crystal	space group	case	theory	remark	electron affinity [eV]
BaCd2P2 (barium cadmium phosphide)	P-3m1	(10-11) facet, 10.3 Å film	PBE0@PBE	-	2.1
SnSi2Ge3	Pmn21	(100) facet, 6.2 Å film, hydrogen-capped	rev-vdW-DF2	-	3.5
SnPbSTe	Cm	(010) facet, 8.8 Å film	DFT (r2SCAN)	-	3.5
skippenite (Bi2Se2Te)	R-3m	2D form, 2 layers	PBE+D3(BJ)	-	4.8
rhombohedral tungsten disulfide	-	2D form, 3 layers	PBE+D3(BJ)	doubtful	4.0
Ga2AsP	Cm	(010) facet, 17.6 Å film	DFT-PBEsol	-	3.9
AlBN2	P3m1	(11-20) facet, 5.7 Å film	DFT-PBEsol	-	2.8
Al2TeSe	-	sheet	DFT-PBE	doubtful	3.6
GaAl2PAs2	Imm2	(010) facet, 12.0 Å film	revPBE+D3(BJ)	doubtful: the cell isn't fully relaxed	4.1
AlGaSeS	-	sheet	DFT (r2SCAN)	doubtful	3.5
Si3C2Ge	C2221	(110) surface, 13.6 Å film	DFT-PBEsol	-	4.2
BaNCSCl	P21/m	(010) surface, 4.6 Å film	DFT-PBEsol	-	2.3